compound	space group	functional	result
CaPt2Sn4	Pnma	r²SCAN	mean Bader basin volume V_Bader of Ca 14.1 Å3; mean Bader basin volume V_Bader of Pt 25.6 Å3; mean Bader basin volume V_Bader of Sn 22.6 Å3
Ca3P3N7	P2/c	r²SCAN	electron DOS mass m_de 1.5 m0; effective DOS N_c (T = 300 K) 4.4e+19 per cm³; energy separation between the two lowest conduction bands 0.58 eV; hole mass 1.6 m0; hole DOS mass m_dh 3.4 m0; N_V (300 K) 1.6e+20 per cm³